1. GaZnInO4 [R3m], P_O (next to 1 Ga and 3 In), 1 in 16: PBEsol+D3(BJ) (remark: doubtful: it includes the strain energy of another functional's geometry) substitution energy 6.54 eV
2. ZrTi3Se8, two-dimensional (2D) nanosheet: PBEsol (remark: doubtful: the cell and its end members may not have kept one structure) mixing energy relative to isostructural TiSe2 and ZrSe2 sheets 14.76 meV/atom
3. GaAl5As2P4 [Pm]: PBE reciprocal of the direction-averaged inverse hole effective mass 0.286 m0, E_mix (ref. GaAl5As6 and GaAl5P6, both Pmm2) 5.537 meV/atom
4. SnGeO4 [I41md]: SevenNet-l3i5 (machine-learned potential) E_mix (ref. SnO2 and GeO2, both P42/mnm) 42.90 meV/atom